GGA-PBEsol run on monoclinic SrPb2Sn3Se9 (space group No. 5) finished: mean distance from Pb to its 7 nearest neighbours = 3.216 Å, mean distance from Sr to its 7 nearest neighbours = 3.180 Å
GGA-PBEsol run on monoclinic PbGeGa2F10 (space group No. 5) finished: mean distance from Pb to its 7 nearest neighbours = 2.505 Å, mean distance from Ge to its 7 nearest neighbours = 2.393 Å